Computed values

ZrSnO4 in Cmmm, ion: Cu, by: interstitial, directions: 1; r²SCAN (on a learned potential's structures, which DFT didn't relax again where its forces were small, with any size correction from that potential's own relaxations); interstitial Cu migration barrier along the lowest-energy path: 0.227 eV